Simulation summary

r2SCAN+D3(BJ) predicts that the (100) surface of Li3NbO4 (I4/mmm) (10.2 Å film) has a surface energy of 0.94 J/m2.

DFT (PBEsol) predicts that a substitutional O impurity at the F site (site 2 of 2) in LiVF6 (C2/m) (doped with 4.17% oxygen) has a lattice constant a of 9.222 Å, a lattice constant b of 5.399 Å, a lattice constant c of 5.346 Å, a mean distance from the doped site to its nearest neighbour of 1.780 Å and a change in volume per atom of 0.628 %.

HSE06 hybrid DFT gives a substitutional Hf impurity at the Zr site (site 2 of 2) in Y4Zr3O12 (P-1) (1 out of 6) (remark: doubtful: two programs disagree under PBEsol) a substitution energy of -0.10 eV.

DFT (PBEsol) predicts that Mo3Ga3B (Imm2) has an energy of formation of 0.14 eV/atom.